| crystal | case | theory | min. Zr bond length (most stable DW site) [angstrom] | Bader atomic charge of Zr in the minimum-energy configuration at the domain wall [e] | shortest bond length of Zr in the energetically favored domain [angstrom] | AIM charge of Zr (Bader partitioning) in the domain of lowest energy [e] |
|---|---|---|---|---|---|---|
| substitutional Zr_Hf defect at the (100) 180° domain wall of Pca2_1 Hf0.5Zr0.5O2 | with the tetragonal pattern reversed and the polar layers in register, cations ordered in planes that alternate along c, charge 0, defect at (0, 0, 0) of the non-polar parent's cell, one defect per 51 Å² of wall | r²SCAN+rVV10 | 2.03 | 2.68 | 2.04 | 2.69 |